Computed values

| formula | symmetry | theory | C$_{44}$ [GPa] | VRH Poisson's ratio | v$_L$ (polycrystal) [km s⁻¹] | transverse wave speed c$_T$ in a polycrystalline solid [km s⁻¹] | Θ$_D$ (elastic) [K] |
|---|---|---|---|---|---|---|---|
| HgZn3Se3Te | P3m1 | PET-OMat-S (machine-learned potential) | 17.69 | 0.319 | 3.489 | 1.798 | 200.6 |